Simulation summary

| Formula | Symmetry | Theory | Result |
|---|---|---|---|
| Na4AsO5H | Pnma | r2SCAN | E_f -1.8 eV atom⁻¹ |
| TiNi4Pt | F-43m | r2SCAN | small-sphere absorption in water over the 400–700 nm range 10 μm²/μm³; small-sphere absorption in water over the 700–1350 nm range 3.3 μm²/μm³ |
| AuSc2Ge | P2_1/m | r2SCAN | 11 component of the elastic stiffness tensor in Voigt notation 175 GPa; 12 component of the elastic stiffness tensor in Voigt notation 67.7 GPa; 13 component of the elastic stiffness tensor in Voigt notation 76.0 GPa; 22 component of the elastic stiffness tensor in Voigt notation 174 GPa; 23 component of the elastic stiffness tensor in Voigt notation 82.1 GPa; 33 component of the elastic stiffness tensor in Voigt notation 121 GPa |
| TaMoTe4 | Pmn21 | r2SCAN+rVV10 | bulk modulus K 48 GPa |
| Sn4Ag4Nd3 | Immm | r2SCAN | reflectivity (450 nm) 51 %; reflectivity (550 nm) 48 %; reflectivity (633 nm) 47 %; reflectivity (650 nm) 47 % |
| IrP3O9 | Cc | r2SCAN | G 41.2 GPa; elastic modulus (E) 102 GPa; Poisson ratio 0.24; calculated density 4.53 g/cm^3; incompressibility K 64.2 GPa; universal anisotropy 0.92 |
| VMoNi4 | C2/m | r2SCAN | interband ε2 averaged over 800–2500 nm 41 |
| Y2IrB10 | Pbam | r2SCAN | 44 component of the elastic stiffness tensor in Voigt notation 68.0 GPa; 55 component of the elastic stiffness tensor in Voigt notation 70.1 GPa; 66 component of the elastic stiffness tensor in Voigt notation 220 GPa |
| RuLaGe2 | Pnma | r2SCAN | density of electronic states at εF 0.48 per eV per atom |
| RbLiPuS3 | Cmcm | r2SCAN+rVV10 | E_f -1.7 eV atom⁻¹ |
| LaCa6Sr5 | Immm | r2SCAN | minimum calcium–lanthanum bond distance d_min 3.83 angstrom; minimum strontium–calcium bond distance d_min 3.90 angstrom |
| C6H2PO2F5 | P21 | r2SCAN+rVV10 shifted to the HSE06 gap | n(589 nm) at 31° from c 1.54; refractive index at 589 nm for light polarized along b 1.73; refractive index n at 34° from [100] (λ = 589 nm) 1.80 |